Simulation summary

potassium tetrachloroaurate(III) (KAuCl4) [P21/c] by HSE06@PBE => theoretical gap between filled and empty levels 2.820 eV
layered LiMoO2 [R-3m], (11-20) surface, 8.3 Å film by revPBE => density of states within about 0.2 eV of the Fermi level 0.311 states/eV per atom
Pb10 S8 Se1 Te1 [P-1] by PET-OMat-S (machine-learned potential) => shear modulus (Hill average) 24.75 GPa, Young's modulus (Hill average) 63.25 GPa, highest zone-centre vibration of the computed cell 207.2 cm⁻¹, energy of mixing from Pb5S4Se and Pb5S4Te in the C2/m structure 1.604 meV/atom, Poisson's ratio (Hill average) 0.278, longitudinal speed of sound in a polycrystal 3.280 km/s
BFN (Ba2FeNbO6) [P4/mmm] by SCAN (remark: not the ground state; doubtful: it includes the strain energy of another functional's geometry) => energy of formation -2.83 eV/atom